Simulation summary

B2NP, 2D sheet by PBE+D4 (remark: doubtful: the cell and its end members may not have kept one structure) => mixing energy relative to isostructural BN and BP sheets 403.6 meV/atom